DFT results

crystal & case & theory & remark & result \\
\hline
baddeleyite-type HfO2 & pair made of F substituting for O and Sr substituting for Hf (F_O–Sr_Hf), -1 charge state, on the oxygen site with 3 hafnium neighbors between 2.04 and 2.14 Å & DFT (r2SCAN) & - & Bader charge of one O atom 3.6 Å from the defect center (higher value of the 2 types at that distance) -1.30 e; net atomic charge from Bader analysis for one O atom 4.6 Å from the center of the defect -1.35 e \\
SiO2(101) (α-cristobalite, 4.9 single silanols/nm²) & reaction O-H* + WCl6 → O-WCl5* + HCl (first ligand exchange), A_cell = 1.63 nm² & transition-state theory on rev-vdW-DF2//r2SCAN+rVV10 & r2SCAN+rVV10 missed its lab check on barriers; a lower path may exist & log10 k for the surface reaction of the adsorbed reactant (k in s⁻¹, 300 °C) 4.4; log10 k for the surface reaction of the adsorbed reactant (k in s⁻¹, 400 °C) 5.5 \\